First-principles data

formula & symmetry & method & magnetic moment [Bohr magnetons per atom] \\
\hline
Fe$_2$N$_3$ & P-3m1 & PBEsol & 0.86 \\